Computed values

Ba2ScTaO6 (P4/mmm), -3.6% biaxial strain in the (001) plane, other dimensions held | PBE | frequency of the lowest Γ-point optical mode (negative values denote imaginary frequencies) 95.14 cm-1
BeCd2HgTe4 (Pm) | PET-MAD-S 1.6 (machine-learned potential) | V/N 31.6 A^3/atom